First-principles data

compound  symmetry  functional  states at the Fermi level [per eV per atom]
Gd3Mg3AuTl2  P-62m  r2SCAN meta-GGA  0.42
Sc8CuIn3  P6_3mc  r2SCAN meta-GGA  0.74
La8CoIn3  P63mc  r2SCAN meta-GGA  0.34
CaAu4Ga2  I4/mmm  r2SCAN meta-GGA  0.30
ordered Hf4.5Ti0.5In  P4/mmm  r2SCAN meta-GGA  0.88
SrAuIn6  P4/mmm  r2SCAN meta-GGA  0.32
RhGeTe4  C2/m  r²SCAN+rVV10  0.44
Hf3Pd2AuAl3  P-62m  r2SCAN meta-GGA  0.46
Ti2PdSb  P4/mmm  r2SCAN meta-GGA  0.38
Mn2CrVTe6  R3  r²SCAN+rVV10  0.31
ScZrTi2Sb2  I4mm  r2SCAN meta-GGA  0.45
Sc5Ni  C2/m  r2SCAN meta-GGA  0.84
C14 Laves phase DyMg2  P63/mmc  r2SCAN meta-GGA  0.93
Ti3Fe5B2  P4/mbm  r2SCAN meta-GGA  0.49
AgSb2TeS3  R-3m  r²SCAN+rVV10  0.34
Ca2NiIn2  C2/m  r2SCAN meta-GGA  0.60
BaNi2Al5  Immm  r2SCAN meta-GGA  0.31
IrAuSn4  P4/mmm  r2SCAN meta-GGA  0.35
ordered Hf0.75Ti0.25P  P3m1  r2SCAN meta-GGA  0.30
Sr2IrZn3Ga4  P-4m2  r2SCAN meta-GGA  0.45
CuAgSn4  C2/c  r2SCAN meta-GGA  0.39
LaSb2O6  P-31m  r2SCAN meta-GGA  0.25
CaPdCuSi2  I-4m2  r2SCAN meta-GGA  0.42
Ca2Pd2Si  C2/c  r2SCAN meta-GGA  0.50
Zr2Ir4Zn3  C2/m  r2SCAN meta-GGA  0.38
VAu4  I4/m  r2SCAN meta-GGA  0.41
SrPdAl6  P4/mmm  r2SCAN meta-GGA  0.24
YGa2Al  Cmcm  r2SCAN meta-GGA  0.22
Li2CaIn  Fm-3m  r2SCAN meta-GGA  0.65
MgNiGe  I4/mmm  r2SCAN meta-GGA  0.55
Mn2Pd8Si  Immm  r2SCAN meta-GGA  0.29
Sc4Pt2Al  R-3m  r2SCAN meta-GGA  0.65